First-principles data

RPBE//rev-vdW-DF2 run on formation of Rh(CO)2* and CH2CHCH2* from Rh(CH2CHCH2)(CO)2* on the (111) facet of Rh already carrying 2.0 CH2CHCH2* per nm², supercell area of 1.01 nm² (remark: the layer rearranges into a higher form than its reference, and a lower one may exist; DFT didn't follow the whole path) finished: barrier height from the adsorbed reactant to the transition state = 1.64 eV, TS energy vs. gas-phase reactant = 0.42 eV, change in transition-state energy from the clean surface, with both energies relative to the gas = 1.11 eV
PBEsol run on a single Pd adatom on monolayer 1T-SnS2 (remark: the same calculation in r2SCAN+rVV10 missed its lab check on metal adatoms) finished: adatom adsorption energy, E_ads = E(slab+atom) − E(slab) − E(atom) = -3.879 eV
r2SCAN+rVV10 run on hydroxylated m-HfO2(-111) (2.3 terminal OH, 2.3 bridging OH and 2.3 H2O nm⁻²), reaction O-H* + HfCl4 → O-HfCl3* + HCl (first ligand exchange), cell area 1.31 nm² (remark: other bonds change too) finished: position of the slab's highest filled level on the vacuum scale following the reaction and release of any volatile product = -7.49 eV, E_LUMO of the reacted slab vs. vacuum (any gas-phase product removed) = -2.83 eV, μ_after − μ_before for the surface in this step (per cell, outward component, without any gaseous product) = -0.67 e Å
HSE06 run on amorphous ternary oxide containing indium and zinc in a mole ratio of 1 to 5, interstitial H (charge 0; as H on metal; nearest metals Zn at 1.7 Å, Zn at 1.7 Å, Zn at 2.5 Å, Zn at 2.9 Å and Zn at 3.0 Å) (remark: not checked against measurements; a learned potential made the glass; the structure isn't a minimum in HSE06) finished: E(q) − ½[E(q−1) + E(q+1)], positive when this form is never stable, hydride only at -1 = 2.17 eV
r²SCAN run on 4H-SiC, C–N complex (C_Si–N_C), 4H polytype, charge -1, Cs symmetry, atom: the defect's N, with 3 Si as neighbours finished: on-site force constant along the stiffest axis (all other atoms fixed) = 30.2 eV/Å², on-site IFC (intermediate axis, other atoms fixed) = 29.6 eV/Å², smallest eigenvalue of the on-site force-constant matrix with all other atoms held fixed = 10.8 eV/Å²
harmonic transition-state theory on RPBE//rev-vdW-DF2 run on reaction cyclo[CH2CHCHCHCHCH]* → C6H6* + H* on Mo/Si-terminated tetragonal MoSi2(110) finished: log10(k_1/s⁻¹), forward step, T = 200 °C = 9.6, log10(k_1/s⁻¹), forward step, T = 300 °C = 10.6, log10(k_1/s⁻¹), forward step, T = 400 °C = 11.3, log10 of the reverse rate constant in s⁻¹ at 300 °C, per site at unit coverages = 4.6
r2SCAN on HSE06 geometries run on zircon-type ZrSiO4, vacancy–H complex (v_O–H_i), charge 0, spin 1/2, about Cs symmetry, nucleus: Zr with 7 O at 2.09 to 2.30 Å and 1 H at 2.36 Å, 3.76 Å from the atom with the most spin (remark: this charge is never the stable one) finished: spin density integrated over the atom's Voronoi cell = 0.164 electrons
r²SCAN run on amorphous InGaZnO_x (In/Ga/Zn molar ratio 2/1/1), In atom (bonded to 6 O; 3.64 Å from the defect) at an O vacancy holding one H (charge -1; as H on metal; the missing O was bonded to 1 Ga and 2 Zn; nearest metals Zn at 1.6 Å, Ga at 1.6 Å, Zn at 2.6 Å, Zn at 2.7 Å and Zn at 3.4 Å) (remark: not checked against measurements; a learned potential made the glass; it may ionize in a larger cell; metals trap two of the electrons, and in HSE06 such forms are almost never as stable as charge +1; without the cell's charged background, about 0.2 eV higher per unit of positive charge; with the core hole its sign may differ) finished: initial-state contribution to the In 1s binding energy shift from the average over In atoms in the defect-free film = -0.02 eV, initial-state indium 1s core-electron binding energy minus that of the same atom without the defect = -0.11 eV
r2SCAN+rVV10 run on BCl3 adsorbed on GaN(10-10) with one NH2 on each top Ga and one H on each top N, undissociated, 1.01 molecules/nm² finished: surface deformation energy = 0.57 eV, adsorbate distortion energy = 1.64 eV, interaction energy of the deformed adsorbate and surface = -4.18 eV, adsorption energy contribution from nonlocal vdW correlation = -0.39 eV, ΔE_ZPE on adsorption = 0.03 eV, harmonic wavenumber of the highest-frequency adsorbate mode = 965 cm-1
r2SCAN ΔSCF on r2SCAN+rVV10 geometries run on dimer-reconstructed Si0.5Ge0.5(100) bearing OH on Si and H on Ge in all dimers, in an alternating left-right pattern along the row, O atom (in C5H13AlO; bonded to C and Al, and to Si of the surface) of reacted AlMe2(OiPr) (turned into C5H14AlO2 (with OH from the slab, on Si)), adsorbed at an areal density of 0.82/nm² (remark: its lab check passed, but had no case like this; one random arrangement of the alloy; other products may be lower) finished: O 1s core ionization energy (relative to the vacuum level of the surface with no adsorbate, calibrated using one experimental peak) = 536.99 eV
LAK on r2SCAN geometries run on amorphous InGaZnO_x (In/Ga/Zn molar ratio 2/3/1), O atom (bonded to 3 Ga at 1.85 to 1.94 Å), melt-quench model no. 8, without defects (remark: such values missed their lab check; a learned potential made the glass) finished: ¹⁷O quadrupolar coupling constant C_Q = 3.84 MHz
HISS run on a-InGaZnO (In:Ga:Zn = 5:1:3) with one O atom replaced by F, parent site O, CN = 4: Ga (1.88 Å), In (2.16, 2.18, 2.23 Å) (remark: a learned potential made the glass; not checked against measurements; one site in one model) finished: Fermi level, counted upwards from the conduction band minimum, at which the ion takes two electrons and parts into a neutral O vacancy and a distant ion (charge +1) = 0.74 eV